DFT results

Compound; Symmetry; Case; Functional; Calculated band gap [eV]
Bi3(TeO6)(BO3); P63; geometry optimized with r2SCAN; CAM-B3LYP; 6.91